Q: What does ωB97M-V//r²SCAN+rVV10 give for the etch step *Hf + *OH + HBr(g) → *Hf-Br + H2O(g) (HBr turning OH into H2O) on hydroxylated monoclinic HfO2(-111), with 2.3 terminal OH, 2.3 bridging OH and 2.3 H2O per nm² (1.31 nm² cell) (remark: not checked against measurements)?
A: The reaction energy from the separated reactants to the separated products is -0.57 eV, the reaction energy before product desorption, relative to the separated reactants is -1.69 eV and the ΔE$_{des}$ of the gaseous product is 1.12 eV.